InSn3 (I4/mmm) was studied in PET-OMAD-S (machine-learned potential) (remark: doubtful), where its energy of mixing from In and Sn in the I4/mmm structure equals -2.698 meV/atom.